Relaxed structures from a DFT study of these cases:
- an O vacancy with added 2 H near the interface of Si4O5N2 on Si(001)
- an O vacancy near the interface of Si4O5N2 on Si(001)

They can include metastable forms and reference structures, such as a clean host or a free molecule. Learned potentials proposed many of the starting structures, and made any amorphous part.

A periodic cell (H8N22O53Si154, charge +2), relaxed in r2SCAN:
237
Lattice="11.5491 0 0 0 11.5491 0 -0.5436 -0.5228 28.8671" pbc="T T T"
H 4.848 6.15 0.082
O 10.907 7.273 0.146
O 0.405 11.343 0.283
O 3.324 11.295 0.335
Si 4.405 7.534 0.513
Si 10.311 11.42 0.484
Si 2.198 3.588 0.646
Si 9.32 3.828 0.555
Si 4.969 11.261 0.613
Si 5.226 3.468 0.812
Si 2.15 7.598 0.999
Si 9.512 7.46 1.051
Si 1.852 11.351 1.108
O 5.537 7.907 1.643
Si 9.576 1.781 1.802
Si 1.757 5.524 2.016
Si 9.573 9.591 1.972
Si 5.512 1.549 2.094
Si 1.852 1.836 2.204
Si 9.39 5.494 2.224
Si 5.555 9.508 2.212
Si 5.558 5.165 2.401
Si 1.807 9.433 2.383
Si 7.605 1.698 3.256
Si 11.371 1.855 3.399
Si 7.611 9.571 3.367
Si 3.592 5.591 3.536
Si 11.398 5.554 3.457
Si 11.343 9.454 3.535
Si 3.716 1.717 3.597
Si 7.511 5.578 3.575
Si 3.721 9.496 3.689
Si 7.539 3.562 4.803
Si 11.362 7.498 4.832
Si 7.529 7.61 4.785
Si 7.57 11.431 4.787
Si 11.374 11.45 4.783
Si 3.727 3.651 4.916
Si 11.394 3.683 4.866
Si 3.7 7.513 4.923
Si 3.679 11.405 4.991
Si 1.759 3.683 6.242
Si 5.659 3.66 6.238
Si 9.458 3.674 6.208
Si 1.732 7.527 6.216
Si 5.647 7.541 6.222
Si 9.439 7.526 6.188
Si 1.703 11.418 6.219
Si 5.664 11.407 6.21
Si 9.474 11.421 6.174
Si 1.722 9.479 7.541
Si 9.459 9.482 7.531
Si 5.632 1.741 7.598
Si 1.756 1.758 7.594
Si 9.461 1.753 7.582
Si 1.756 5.618 7.596
Si 5.659 5.611 7.579
Si 9.435 5.612 7.571
Si 5.623 9.48 7.568
Si 3.69 1.741 8.929
Si -0.161 1.759 8.95
Si 3.706 5.622 8.935
Si 11.369 5.618 8.948
Si 3.655 9.491 8.884
Si 7.547 9.486 8.922
Si 11.374 9.488 8.915
Si 7.542 1.746 8.952
Si 7.545 5.619 8.97
Si -0.157 -0.166 10.324
Si 3.666 -0.175 10.297
Si 7.529 -0.167 10.334
Si -0.163 3.675 10.297
Si 3.692 3.665 10.271
Si 7.528 3.668 10.287
Si -0.162 7.584 10.28
Si 3.668 7.591 10.265
Si 7.539 7.578 10.292
Si 1.778 3.647 11.644
Si 9.446 3.632 11.622
Si 5.604 3.677 11.639
Si 9.472 7.605 11.636
Si 5.59 7.658 11.62
Si 1.774 -0.174 11.703
Si 5.57 -0.164 11.674
Si 9.465 -0.155 11.689
Si 1.755 7.556 11.665
Si 9.487 5.608 12.842
Si 5.54 5.691 12.854
Si 5.566 1.754 13.028
Si 1.758 5.58 12.967
Si 1.752 1.752 13.073
Si 9.448 1.756 13.066
Si 1.81 9.458 13.09
Si 5.619 9.521 13.121
Si 9.455 9.493 13.081
Si 7.521 5.771 14.044
Si -0.212 5.433 14.254
Si 3.695 5.67 14.313
Si 7.483 1.722 14.389
Si 3.678 1.812 14.449
Si -0.148 9.418 14.406
Si -0.18 1.708 14.451
Si 3.717 9.461 14.538
Si 7.559 9.628 14.521
Si 7.326 3.857 15.29
Si -0.126 7.361 15.529
Si 7.526 7.549 15.589
Si -0.182 -0.238 15.816
Si 3.738 -0.1 15.829
Si -0.267 3.612 15.845
Si 3.61 3.808 15.755
Si 3.729 7.473 15.875
Si 7.62 -0.013 16.067
Si 9.061 3.857 16.756
Si 5.62 4.447 16.804
Si 9.481 7.085 16.773
Si 5.773 6.801 16.945
Si 1.68 6.88 16.933
Si 1.748 0.181 17.031
H 1.731 1.68 17.038
Si 1.699 4.375 17.071
Si 5.579 -0.039 17.328
N 9.274 5.43 17.412
Si 9.679 -0.035 17.477
O 8.297 2.763 17.793
O 1.362 7.845 18.232
O 5.355 10.114 18.227
O 6.035 3.96 18.353
N 9.761 7.636 18.415
O 10.239 1.126 18.528
N 5.648 1.346 18.45
O 6.263 6.983 18.507
O 9.468 10.241 18.466
Si 6.895 2.608 18.621
O 1.974 3.718 18.559
Si 9.686 6.009 18.944
Si 1.836 -0.046 19.366
Si 9.377 8.941 19.419
O 11.115 5.437 19.457
N 3.55 -0.098 19.635
O 3.402 8.671 19.578
Si 4.414 9.943 19.565
Si 1.792 8.38 19.689
Si 4.532 1.324 19.807
Si 7.12 7.072 19.879
Si 10.857 1.332 20.032
N 1.035 1.494 19.96
Si 1.912 3.044 20.036
N 7.788 8.671 20.014
O 7.391 2.338 20.131
N 8.465 5.93 20.124
N 1.169 9.997 20.053
N 3.474 2.534 20.583
O 1.335 7.107 20.685
O 7.546 -0.289 20.809
Si 0.433 5.704 20.806
O 10.354 9.03 20.768
O 5.399 9.707 20.829
O 10.584 0.006 20.91
O 10.133 2.514 20.891
H 6.14 6.847 20.943
O 1.313 4.302 20.983
Si 7.005 9.757 21.06
Si 7.034 1.194 21.246
Si -0.122 10.204 21.169
N 5.355 1.167 21.37
Si 8.996 5.642 21.718
N 10.728 5.87 22.021
H 2.886 0.541 22.115
Si 3.864 1.632 22.082
O 8.607 4.163 22.245
Si 9.239 2.677 22.254
O 7.989 1.655 22.471
O 8.098 6.679 22.595
O 7.314 9.282 22.603
O 0.523 10.393 22.663
O 5.628 7.434 23.348
Si 7.218 7.828 23.292
O 10.162 2.469 23.561
O 3.917 2.083 23.662
H 1.339 4.876 23.673
Si 10.946 6.188 23.692
O 10.744 7.774 24.034
Si 0.981 10.912 24.145
N 0.856 5.514 24.293
O 3.19 8.096 24.313
O 2.487 -0.047 24.387
H 7.179 4.344 24.362
O 9.666 5.556 24.502
O 0.026 0.563 24.637
Si 4.682 7.56 24.644
Si 3.553 1.064 24.912
Si 10.467 1.687 24.93
N 7.797 7.768 24.922
N 0.837 9.496 25.103
N 7.129 4.972 25.156
Si 8.39 6.139 25.296
Si 10.867 8.772 25.307
O 4.898 0.308 25.418
O 4.604 6.07 25.369
O 9.749 9.928 25.418
Si 2.159 8.531 25.515
O 9.185 0.952 25.61
N 5.343 8.663 25.784
Si 1.338 5.59 25.939
O 10.983 2.797 25.979
Si 5.702 5.091 26.029
Si 7.021 8.871 26.009
N 7.254 10.582 26.026
O 3.02 1.965 26.162
O 1.811 7.112 26.233
Si 8.888 11.04 26.232
O 2.484 4.516 26.359
Si 5.913 -0.05 26.64
O 2.918 9.464 26.588
O 10.836 7.913 26.683
N 5.087 3.693 26.765
N 8.823 6.178 26.949
Si 3.371 3.32 26.995
N -0.004 5.272 26.984
Si 4.399 9.174 27.111
O 6.455 1.321 27.326
Si -0.377 3.627 27.333
Si 10.445 6.513 27.402
O 6.254 5.973 27.488
O 7.355 8.389 27.546
O 9.216 11.005 27.828
Si 6.101 2.792 27.909
N 5.081 10.565 27.859
Si 7.684 6.87 27.996
H 5.492 5.977 28.123
O 4.286 7.934 28.133
O 0.782 2.861 28.154
O 7.477 3.465 28.419
O 9.947 3.619 28.362
H 1.134 7.316 28.495
N 3.216 3.136 28.741

A periodic cell (H8N22O53Si154, charge +2), relaxed in r2SCAN:
237
Lattice="11.5491 0 0 0 11.5491 0 -0.5436 -0.5228 28.8671" pbc="T T T"
H 4.877 6.067 0.145
O 10.903 7.288 0.15
O 0.395 11.344 0.278
O 3.312 11.32 0.318
Si 4.407 7.439 0.429
Si 9.315 3.835 0.548
Si 10.3 11.423 0.47
Si 2.191 3.576 0.628
Si 4.952 11.303 0.569
Si 5.218 3.41 0.782
Si 9.464 7.456 0.988
Si 2.17 7.585 1
Si 1.842 11.357 1.094
O 5.606 7.96 1.602
Si 9.573 1.785 1.791
Si 9.566 9.578 1.94
Si 1.747 5.511 2.003
Si 5.502 1.527 2.091
Si 1.838 1.836 2.199
Si 9.387 5.509 2.206
Si 5.552 9.659 2.222
H 5.931 7.296 2.254
Si 5.539 5.014 2.427
Si 1.803 9.432 2.358
Si 7.602 1.697 3.242
Si 11.359 1.854 3.394
Si 11.388 5.555 3.444
Si 7.625 9.599 3.362
Si 3.585 5.582 3.517
Si 7.499 5.575 3.546
Si 11.334 9.454 3.511
Si 3.703 1.709 3.588
Si 3.705 9.497 3.678
Si 7.525 3.557 4.796
Si 11.36 7.501 4.811
Si 7.513 7.615 4.77
Si 7.569 11.447 4.794
Si 11.369 11.446 4.77
Si 3.723 3.642 4.911
Si 11.386 3.686 4.855
Si 3.701 7.506 4.909
Si 3.672 11.404 4.99
Si 1.748 3.686 6.232
Si 5.651 3.663 6.234
Si 9.451 3.68 6.197
Si 1.726 7.531 6.2
Si 5.64 7.546 6.217
Si 9.437 7.53 6.167
Si 1.692 11.415 6.212
Si 5.658 11.41 6.207
Si 9.476 11.424 6.17
Si 1.718 9.478 7.534
Si 9.45 9.482 7.521
Si 5.626 1.743 7.596
Si 1.754 1.758 7.584
Si 9.455 1.758 7.574
Si 1.753 5.622 7.583
Si 5.653 5.615 7.573
Si 9.427 5.619 7.557
Si 5.616 9.483 7.565
Si 3.683 1.745 8.924
Si -0.167 1.768 8.94
Si 7.538 1.75 8.946
Si 3.699 5.627 8.927
Si 11.363 5.625 8.934
Si 3.649 9.495 8.878
Si 7.541 9.489 8.915
Si 11.368 9.488 8.904
Si 7.54 5.625 8.962
Si -0.162 -0.163 10.311
Si 3.661 -0.172 10.291
Si 7.525 -0.163 10.327
Si -0.166 3.683 10.287
Si 3.687 3.67 10.264
Si 7.524 3.674 10.279
Si -0.167 7.586 10.273
Si 3.663 7.594 10.259
Si 7.533 7.582 10.286
Si 9.443 3.639 11.614
Si 1.773 3.655 11.637
Si 5.599 3.683 11.632
Si 9.467 7.61 11.628
Si 5.584 7.663 11.614
Si 1.768 -0.168 11.695
Si 5.566 -0.159 11.668
Si 9.462 -0.149 11.681
Si 1.75 7.561 11.658
Si 9.485 5.613 12.835
Si 5.536 5.696 12.847
Si 5.564 1.76 13.021
Si 1.755 5.587 12.961
Si 1.748 1.758 13.066
Si 9.446 1.762 13.058
Si 1.805 9.463 13.083
Si 5.615 9.526 13.115
Si 9.453 9.499 13.073
Si 7.518 5.778 14.037
Si -0.215 5.44 14.248
Si 3.691 5.677 14.309
Si -0.184 1.713 14.445
Si 7.48 1.728 14.383
Si 3.674 1.817 14.443
Si -0.152 9.424 14.401
Si 3.712 9.467 14.532
Si 7.556 9.634 14.515
Si 7.325 3.864 15.282
Si -0.129 7.367 15.524
Si 7.526 7.555 15.582
Si 3.608 3.814 15.749
Si -0.184 -0.233 15.81
Si 3.734 -0.094 15.822
Si -0.268 3.619 15.838
Si 3.728 7.479 15.871
Si 7.618 -0.007 16.06
Si 9.06 3.864 16.751
Si 5.619 4.453 16.798
Si 9.48 7.091 16.772
Si 5.774 6.808 16.942
Si 1.678 6.887 16.93
Si 1.744 0.184 17.028
H 1.727 1.683 17.026
Si 1.697 4.382 17.067
Si 5.575 -0.033 17.322
N 9.275 5.436 17.406
Si 9.677 -0.03 17.476
O 8.295 2.766 17.778
O 1.359 7.855 18.225
O 5.353 10.118 18.215
O 6.036 3.965 18.343
N 5.645 1.352 18.437
N 9.759 7.643 18.409
O 10.239 1.132 18.52
O 1.973 3.721 18.55
O 6.27 6.989 18.498
O 9.464 10.245 18.457
Si 6.894 2.61 18.612
Si 9.685 6.016 18.943
Si 1.836 -0.042 19.365
Si 9.373 8.946 19.418
O 11.116 5.447 19.451
N 3.55 -0.093 19.622
O 3.401 8.676 19.564
Si 4.414 9.947 19.558
Si 1.792 8.385 19.685
Si 4.531 1.33 19.799
Si 7.119 7.076 19.879
Si 10.856 1.338 20.028
N 1.034 1.499 19.951
Si 1.911 3.05 20.03
N 7.785 8.676 20.01
O 7.394 2.336 20.118
N 8.465 5.936 20.118
N 1.17 10.002 20.05
N 3.473 2.539 20.572
O 1.337 7.113 20.676
O 7.544 -0.288 20.802
Si 0.43 5.71 20.806
O 10.355 9.036 20.761
O 5.398 9.712 20.82
O 10.583 0.009 20.9
O 10.133 2.52 20.882
H 6.129 6.848 20.933
O 1.312 4.308 20.973
Si 7.003 9.759 21.062
Si 7.037 1.197 21.24
Si -0.122 10.21 21.169
N 5.356 1.174 21.357
Si 8.994 5.653 21.719
N 10.729 5.879 22.019
H 2.89 0.545 22.102
Si 3.866 1.638 22.074
Si 9.239 2.687 22.248
O 8.604 4.169 22.226
O 7.992 1.659 22.46
O 8.09 6.695 22.576
O 7.31 9.287 22.601
O 0.521 10.402 22.661
Si 7.221 7.835 23.305
O 5.631 7.441 23.361
O 10.169 2.476 23.548
O 3.918 2.089 23.65
H 1.329 4.863 23.684
Si 10.94 6.187 23.697
O 10.756 7.773 24.045
Si 0.983 10.919 24.146
H 7.03 4.436 24.337
N 0.852 5.512 24.297
O 3.204 8.112 24.316
O 2.49 -0.037 24.381
O 9.65 5.554 24.48
O 0.031 0.575 24.633
Si 4.688 7.548 24.664
Si 3.558 1.074 24.903
Si 10.468 1.698 24.921
N 7.816 7.776 24.92
N 0.846 9.504 25.103
N 7.094 4.99 25.181
Si 8.376 6.119 25.303
Si 10.876 8.777 25.314
O 4.903 0.311 25.401
O 4.584 6.078 25.393
O 9.764 9.94 25.416
Si 2.168 8.537 25.511
O 9.186 0.961 25.595
N 5.357 8.658 25.802
Si 1.338 5.596 25.942
O 10.979 2.81 25.97
Si 7.042 8.863 26.023
N 7.259 10.585 26.016
O 3.032 1.976 26.153
Si 5.721 5.198 26.166
O 1.814 7.119 26.232
Si 8.889 11.049 26.218
O 2.475 4.518 26.375
Si 5.926 -0.039 26.617
O 2.927 9.457 26.598
O 10.852 7.932 26.697
N 5.09 3.716 26.782
N 8.838 6.174 26.944
Si 3.393 3.333 26.983
N -0.002 5.285 26.992
Si 4.413 9.176 27.112
O 6.464 1.332 27.305
Si -0.384 3.641 27.325
Si 10.436 6.528 27.4
O 6.243 6.043 27.485
O 7.41 8.404 27.552
N 5.084 10.585 27.847
O 9.215 11.031 27.818
Si 6.104 2.807 27.879
Si 7.604 6.823 27.942
O 0.763 2.855 28.15
O 4.284 8.005 28.215
O 7.468 3.464 28.434
O 9.944 3.618 28.361
H 1.16 7.297 28.492
N 3.207 3.11 28.734

A periodic cell (H8N22O53Si154, charge +2), relaxed in r2SCAN:
237
Lattice="11.5491 0 0 0 11.5491 0 -0.5436 -0.5228 28.8671" pbc="T T T"
O 10.863 7.279 0.161
O 0.39 11.344 0.325
O 3.303 11.308 0.347
Si 4.348 7.529 0.398
Si 10.292 11.418 0.491
Si 2.216 3.599 0.638
Si 9.31 3.85 0.562
Si 4.958 11.256 0.589
Si 5.246 3.354 0.816
Si 9.43 7.44 1.004
Si 2.124 7.656 0.971
H 6.3 6.048 1.09
Si 1.844 11.359 1.123
O 5.372 7.953 1.62
Si 9.561 1.785 1.821
Si 1.821 5.564 2.011
Si 9.535 9.563 1.97
Si 5.504 1.481 2.099
Si 1.847 1.853 2.228
Si 5.759 5.201 2.169
Si 5.496 9.512 2.167
Si 9.41 5.503 2.253
Si 1.786 9.432 2.413
Si 7.596 1.664 3.269
Si 7.565 9.534 3.343
Si 11.365 1.852 3.405
Si 11.446 5.542 3.425
Si 3.754 5.589 3.405
Si 11.309 9.462 3.529
Si 3.724 1.717 3.599
Si 7.551 5.45 3.626
Si 3.705 9.522 3.698
Si 7.54 7.543 4.75
Si 11.384 7.484 4.817
Si 7.567 11.385 4.783
Si 11.366 11.441 4.801
Si 7.592 3.505 4.862
Si 3.756 3.704 4.859
Si 11.416 3.688 4.871
Si 3.739 7.484 4.86
Si 3.673 11.413 5.013
Si 5.667 3.636 6.223
Si 9.498 3.625 6.234
Si 1.808 3.674 6.205
Si 1.772 7.511 6.171
Si 5.663 7.524 6.193
Si 9.448 7.505 6.159
Si 1.699 11.412 6.231
Si 5.669 11.396 6.213
Si 9.464 11.401 6.18
Si 1.749 9.452 7.526
Si 9.477 9.451 7.519
Si 5.638 1.733 7.597
Si 9.494 1.722 7.606
Si 1.769 1.763 7.589
Si 1.775 5.605 7.568
Si 5.665 5.594 7.557
Si 9.455 5.592 7.554
Si 5.638 9.456 7.552
Si 3.701 1.724 8.926
Si 7.555 1.735 8.944
Si -0.16 5.609 8.925
Si 3.719 5.612 8.915
Si 7.557 5.611 8.946
Si -0.156 9.465 8.897
Si 3.677 9.474 8.874
Si 7.56 9.471 8.906
Si -0.134 1.734 8.957
Si 7.545 -0.179 10.316
Si -0.147 3.665 10.279
Si 3.7 3.657 10.256
Si 7.538 3.663 10.268
Si -0.142 7.564 10.264
Si 3.682 7.572 10.252
Si 7.551 7.562 10.272
Si -0.128 11.357 10.315
Si 3.682 11.359 10.29
Si 1.788 3.641 11.635
Si 9.461 3.626 11.602
Si 5.615 3.671 11.624
Si 5.606 7.645 11.609
Si 9.486 7.596 11.617
Si 1.79 -0.194 11.701
Si 5.59 -0.177 11.664
Si 9.485 -0.171 11.667
Si 1.77 7.548 11.656
Si 9.501 5.599 12.821
Si 5.545 5.679 12.842
Si 5.579 1.75 13.011
Si 9.465 1.743 13.039
Si 1.772 5.575 12.952
Si 1.766 1.741 13.056
Si 1.828 9.443 13.087
Si 5.633 9.509 13.108
Si 9.47 9.483 13.062
Si 7.537 5.762 14.034
Si -0.201 5.429 14.245
Si 3.704 5.665 14.312
Si -0.17 1.698 14.44
Si 7.503 1.712 14.377
Si 3.689 1.803 14.44
Si -0.139 9.412 14.401
Si 3.733 9.452 14.534
Si 7.577 9.618 14.51
Si 7.335 3.848 15.274
Si -0.111 7.354 15.522
Si 7.54 7.54 15.574
Si 3.621 3.798 15.743
Si -0.169 -0.244 15.806
Si 3.746 -0.107 15.82
Si -0.249 3.607 15.825
Si 3.745 7.469 15.873
Si 7.631 -0.021 16.054
Si 9.072 3.851 16.755
Si 5.634 4.442 16.796
Si 9.495 7.075 16.777
Si 5.792 6.797 16.944
Si 1.691 6.879 16.938
Si 1.757 0.173 17.033
H 1.735 1.672 17.016
Si 1.712 4.369 17.071
Si 5.586 -0.043 17.326
N 9.292 5.42 17.407
Si 9.694 -0.039 17.482
O 8.303 2.753 17.771
O 1.366 7.846 18.226
O 5.36 10.106 18.209
O 6.051 3.953 18.337
N 5.653 1.343 18.434
N 9.768 7.631 18.407
O 9.479 10.23 18.45
O 10.247 1.129 18.519
O 1.981 3.703 18.547
O 6.293 6.974 18.494
Si 6.904 2.595 18.614
Si 9.694 6.005 18.953
Si 1.844 -0.052 19.374
Si 9.384 8.936 19.421
O 11.127 5.441 19.456
N 3.561 -0.103 19.614
O 3.409 8.666 19.556
Si 4.423 9.937 19.556
Si 1.8 8.376 19.691
Si 4.539 1.321 19.803
Si 7.131 7.067 19.887
Si 10.862 1.33 20.035
N 1.041 1.487 19.951
Si 1.92 3.039 20.036
N 7.794 8.669 20.007
O 7.409 2.323 20.113
N 8.475 5.927 20.123
N 1.179 9.992 20.051
N 3.482 2.528 20.57
O 1.345 7.103 20.676
O 7.552 -0.296 20.794
Si 0.435 5.702 20.82
O 10.37 9.023 20.757
O 5.408 9.703 20.813
O 10.58 -0.008 20.883
O 10.144 2.509 20.893
H 6.128 6.841 20.927
O 1.319 4.298 20.97
Si 7.013 9.751 21.066
Si 7.049 1.188 21.242
Si -0.114 10.203 21.174
N 5.368 1.17 21.354
Si 9 5.65 21.733
N 10.737 5.871 22.031
H 2.91 0.528 22.095
Si 3.877 1.629 22.081
O 8.607 4.162 22.221
Si 9.248 2.683 22.263
O 8.004 1.649 22.46
O 8.088 6.701 22.563
O 7.318 9.283 22.6
O 0.53 10.418 22.655
Si 7.218 7.831 23.314
O 5.629 7.441 23.351
O 3.921 2.094 23.645
O 10.169 2.482 23.565
H 1.326 4.86 23.726
Si 10.939 6.186 23.718
O 10.743 7.773 24.046
Si 0.983 10.927 24.152
N 0.851 5.524 24.325
O 3.196 8.102 24.303
O 2.485 -0.018 24.372
H 7.023 4.422 24.354
O 9.636 5.553 24.478
O 0.027 0.581 24.634
Si 4.685 7.553 24.66
Si 3.558 1.085 24.912
Si 10.473 1.706 24.944
N 7.814 7.776 24.923
N 0.833 9.503 25.088
N 7.082 4.994 25.186
Si 8.365 6.116 25.316
Si 10.865 8.778 25.317
O 4.908 0.327 25.396
O 4.58 6.084 25.383
O 9.761 9.949 25.42
Si 2.168 8.55 25.5
O 9.195 0.968 25.619
N 5.355 8.688 25.771
O 10.994 2.82 25.983
Si 1.345 5.615 25.976
Si 7.035 8.871 26.023
N 7.263 10.593 26.02
O 3.027 1.993 26.15
Si 5.706 5.203 26.175
O 1.816 7.144 26.248
Si 8.889 11.053 26.233
O 2.471 4.527 26.407
O 2.927 9.539 26.521
Si 5.934 -0.015 26.619
O 10.836 7.933 26.699
N 5.09 3.721 26.794
Si 3.399 3.338 27.007
N -0.007 5.298 27.011
N 8.823 6.176 26.953
Si 4.398 9.23 27.072
O 6.511 1.354 27.266
Si -0.379 3.651 27.343
Si 10.419 6.533 27.414
O 6.226 6.067 27.475
O 7.406 8.412 27.551
N 5.073 10.622 27.839
O 9.225 11.025 27.834
Si 6.1 2.799 27.897
Si 7.584 6.831 27.951
O 4.221 8.057 28.132
O 0.772 2.875 28.172
O 9.942 3.602 28.369
O 7.464 3.476 28.455
H 0.987 7.422 28.527
N 3.225 3.074 28.753
H 4.017 5.643 28.759

A periodic cell (H8N22O53Si154, charge +2), relaxed in r2SCAN:
237
Lattice="11.5491 0 0 0 11.5491 0 -0.5436 -0.5228 28.8671" pbc="T T T"
O 11.163 7.399 0.235
O 0.397 11.384 0.238
O 3.312 11.287 0.327
Si 10.313 11.487 0.488
Si 9.324 3.881 0.569
Si 4.961 11.272 0.603
Si 2.164 3.547 0.664
Si 5.188 3.313 0.866
Si 1.328 7.504 0.919
H 6.065 5.922 1.006
Si 1.834 11.335 1.082
Si 9.573 7.553 1.159
O 6.014 8.033 1.258
Si 9.571 1.821 1.82
Si 1.734 5.482 2.03
Si 5.631 9.487 2.027
Si 9.6 9.682 2.034
Si 5.489 1.453 2.123
Si 1.84 1.794 2.221
Si 5.659 5.151 2.22
Si 9.444 5.523 2.248
Si 1.705 9.368 2.289
Si 7.594 1.685 3.265
Si 11.367 1.846 3.421
Si 3.675 5.592 3.422
Si 7.586 9.57 3.365
Si 11.422 5.524 3.517
Si 3.737 9.344 3.483
Si 3.702 1.672 3.608
Si 7.529 5.516 3.575
Si 11.349 9.483 3.602
Si 11.375 -0.086 4.833
Si 7.573 3.549 4.82
Si 3.722 3.668 4.848
Si 7.531 7.573 4.752
Si 7.575 11.417 4.792
Si 11.394 3.652 4.91
Si 3.707 7.465 4.861
Si 11.366 7.491 4.854
Si 3.669 11.276 4.872
Si 5.647 3.644 6.2
Si 9.459 3.628 6.242
Si 1.796 3.658 6.228
Si 1.756 7.501 6.199
Si 5.645 7.519 6.188
Si 9.428 7.503 6.186
Si 1.743 11.368 6.2
Si 5.632 11.353 6.161
Si 9.466 11.4 6.198
Si 5.608 1.71 7.548
Si 1.731 9.445 7.538
Si 5.621 9.448 7.549
Si 9.456 9.453 7.537
Si 1.786 1.725 7.572
Si 9.468 1.721 7.613
Si 1.766 5.593 7.585
Si 5.653 5.588 7.555
Si 9.434 5.588 7.572
Si -0.135 1.719 8.941
Si 3.7 1.72 8.926
Si 7.518 1.715 8.931
Si 3.71 5.604 8.928
Si 11.376 5.597 8.939
Si 3.662 9.468 8.881
Si 7.538 9.462 8.917
Si 11.379 9.457 8.913
Si 7.535 5.599 8.959
Si 7.519 -0.188 10.327
Si -0.154 3.646 10.283
Si 3.695 3.647 10.267
Si 7.514 3.642 10.271
Si -0.159 7.558 10.28
Si 3.67 7.57 10.265
Si 7.532 7.555 10.288
Si -0.149 11.355 10.325
Si 3.671 11.353 10.296
Si 1.779 3.63 11.642
Si 9.444 3.608 11.601
Si 5.602 3.662 11.64
Si 5.588 7.639 11.624
Si 9.469 7.584 11.63
Si 1.778 -0.196 11.706
Si 5.57 -0.183 11.679
Si 9.463 -0.174 11.679
Si 1.757 7.537 11.667
Si 9.482 5.584 12.833
Si 5.538 5.674 12.859
Si 5.565 1.74 13.03
Si 1.757 5.563 12.97
Si 1.751 1.735 13.074
Si 9.444 1.739 13.058
Si 1.811 9.439 13.095
Si 5.617 9.503 13.126
Si 9.451 9.476 13.077
Si 7.521 5.755 14.047
Si -0.218 5.422 14.253
Si 3.693 5.656 14.321
Si -0.186 1.696 14.449
Si 7.482 1.713 14.392
Si -0.152 9.405 14.406
Si 3.677 1.799 14.453
Si 3.716 9.446 14.545
Si 7.559 9.611 14.524
Si 7.327 3.847 15.301
Si -0.135 7.35 15.536
Si 7.526 7.532 15.596
Si -0.187 -0.25 15.817
Si 3.736 -0.112 15.835
Si -0.273 3.604 15.844
Si 3.607 3.796 15.764
Si 3.727 7.461 15.884
Si 7.615 -0.025 16.069
Si 9.06 3.853 16.77
Si 5.618 4.439 16.814
Si 9.477 7.077 16.79
Si 1.675 6.872 16.939
Si 1.743 0.178 17.031
H 1.727 1.678 17.034
Si 5.771 6.792 16.959
Si 1.69 4.371 17.07
Si 5.575 -0.049 17.337
N 9.271 5.423 17.44
Si 9.672 -0.042 17.478
O 8.296 2.755 17.802
O 1.358 7.825 18.25
O 5.348 10.111 18.248
O 6.034 3.953 18.364
N 9.744 7.638 18.433
O 10.238 1.127 18.52
N 5.645 1.34 18.456
O 6.259 6.982 18.524
O 9.453 10.245 18.48
Si 6.893 2.599 18.627
O 1.947 3.733 18.569
Si 9.67 6.014 18.972
Si 1.828 -0.041 19.366
Si 9.363 8.947 19.436
O 11.092 5.447 19.505
N 3.541 -0.095 19.647
O 3.388 8.673 19.598
Si 4.403 9.944 19.583
Si 1.779 8.379 19.701
Si 4.524 1.328 19.809
Si 7.106 7.081 19.901
Si 10.847 1.342 20.026
N 1.026 1.501 19.964
Si 1.899 3.054 20.041
N 7.776 8.678 20.041
N 1.155 10.001 20.049
O 7.393 2.329 20.137
N 8.453 5.947 20.157
N 3.467 2.548 20.573
O 1.316 7.118 20.713
O 7.532 -0.292 20.847
Si 0.42 5.71 20.846
O 10.344 9.042 20.785
O 10.565 0.017 20.903
O 10.121 2.526 20.883
O 5.383 9.709 20.853
O 1.303 4.307 21.004
H 6.128 6.859 20.971
Si 6.988 9.755 21.091
Si -0.132 10.223 21.165
Si 7.026 1.199 21.262
N 5.345 1.183 21.375
Si 8.984 5.655 21.748
H 2.877 0.576 22.123
Si 3.856 1.665 22.078
N 10.716 5.874 22.075
Si 9.23 2.691 22.247
O 8.596 4.173 22.258
O 7.988 1.663 22.481
O 7.288 9.277 22.638
O 8.111 6.689 22.654
O 0.528 10.444 22.652
Si 7.223 7.83 23.344
O 5.645 7.397 23.423
O 10.167 2.502 23.549
O 3.908 2.144 23.649
H 1.281 4.845 23.725
Si 10.921 6.196 23.745
O 10.726 7.783 24.091
Si 0.991 10.966 24.131
N 0.844 5.529 24.331
O 3.211 8.121 24.323
O 2.49 0.017 24.391
O 0.034 0.608 24.638
O 9.648 5.585 24.605
Si 4.699 7.607 24.704
Si 3.563 1.13 24.904
Si 10.486 1.742 24.923
H 7.218 4.241 24.857
N 7.808 7.816 24.985
N 0.838 9.539 25.072
Si 10.874 8.831 25.318
O 4.916 0.375 25.391
N 7.109 5.082 25.41
Si 8.395 6.211 25.41
O 9.758 9.984 25.439
Si 2.163 8.586 25.497
O 9.213 1.022 25.632
O 4.603 6.189 25.554
N 5.362 8.757 25.791
O 11.016 2.875 25.944
Si 1.359 5.635 25.964
Si 7.034 8.954 26.042
N 7.267 10.66 26.021
Si 8.897 -0.439 26.243
O 3.062 2.035 26.164
O 1.796 7.174 26.228
Si 5.683 5.246 26.288
O 2.484 4.562 26.421
O 2.911 9.581 26.519
Si 5.928 0.04 26.623
O 10.867 8.004 26.73
N 5.08 3.8 26.907
N 0.008 5.324 27.019
Si 3.376 3.362 27.057
N 8.859 6.292 27.079
Si 4.378 9.294 27.079
O 6.5 1.417 27.27
Si -0.389 3.662 27.329
Si 10.503 6.591 27.41
O 7.389 8.51 27.595
O 9.195 -0.487 27.841
O 6.143 6.241 27.771
N 5.071 10.668 27.836
Si 6.082 2.816 27.988
Si 7.719 7.012 28.11
O 4.145 8.057 28.089
O 0.734 2.872 28.17
O 9.887 3.655 28.294
O 7.426 3.547 28.517
H 1.503 7.148 28.511
N 3.183 3.085 28.778
H 3.743 5.806 28.764
Si 4.816 6.796 28.823
